{"compound": "VIrGe", "space_group": "F-43m", "method": "PET-OMat-S (machine-learned potential)", "VRH shear modulus G [GPa]": 55.06, "VRH Young's modulus [GPa]": 150.8, "elastic modulus C11 [GPa]": 244.0, "elastic modulus C12 [GPa]": 166.5, "elastic modulus C44 [GPa]": 69.72, "isotropic Poisson ratio (VRH)": 0.369}
{"compound": "Mg2Cd4SeTe5", "space_group": "P3m1", "method": "r2SCAN meta-GGA", "orientationally averaged effective hole mass (harmonic average) [m0]": 0.315}